Computed values

## MgZn7S7Se (P3m1), N substituting for S (site 6 of 7), 1 in 21
PET-OMat-S (machine-learned potential) results
energy of substitution: 2.8 eV

## hexagonal scandium polonide (P63/mmc)
BEEF-vdW results
remark: doubtful: it includes the strain energy of another functional's geometry
formation energy per atom: -0.6 eV/atom

## tetragonal Sc2Zn2Al (P4/mbm)
DFT-PBEsol results
formation energy per atom: -0.4 eV/atom

## gupeiite (triiron silicide), manganese-on-iron substitution (next to 4 Fe and 4 Si), 4.17% Mn
vdW-DF2 results
remark: doubtful
average DOS within approximately ±0.4 eV of the Fermi level: 0.900 states/eV per atom
DOS spin polarization near EF: 35.39 %
net spin magnetization integrated over the cell: 30.97 μB
maximum spin magnetic moment on a single atom: 2.356 μB

## orthorhombic ordered Mg0.5Cd0.5Se (Pmc21), indium-on-cadmium substitution, 1 in 8
DFT-PBEsol results
energy of substitution: 1.0 eV

## NiAuAgIn2 (P3m1), (11-20) surface, 8.8 Å film
optB86b-vdW results
WF: 4.6 eV

## Au6Ag5In, (001) film, about 12 Å thick ({110} on the underlying tetragonal axes), with Pd for the outermost Au
DFT-PBEsol results
average DOS within approximately ±0.2 eV of the Fermi level: 0.307 states/eV per atom

## rhombohedral BaTiO3 (R3m), Na substituting for Ba, 1 in 9
N12 results
remark: doubtful
net spin magnetization integrated over the cell: 0.999 μB

## tetragonal Ba3Mg4Zn4 (I-42m), strontium-on-barium substitution, 1 in 9
r²SCAN+SOC results
remark: doubtful: it includes the strain energy of another functional's geometry
energy of substitution: 0.0 eV

## monoclinic NiAuSn3 (P21/c)
DFT (LDA) results
remark: doubtful: it includes the strain energy of another functional's geometry
formation energy per atom: -0.1 eV/atom

## triclinic Pb3Sn2HgTe6 (P-1), antimony-on-tellurium substitution (next to 3 Pb and 3 Sn), 1 in 18
DFT (LDA) results
remark: doubtful: it includes the strain energy of another functional's geometry
energy of substitution: 0.9 eV

## tetragonal Ti4AuIn3 (P4/mmm), tin-on-indium substitution (site 2 of 2), 1 in 12
DFT-r2SCAN results
lattice parameter a: 2.971 Å
c-axis length: 16.65 Å
average bond length at the dopant site (12 nearest neighbors): 2.991 Å
change in average atomic volume: 0.019 %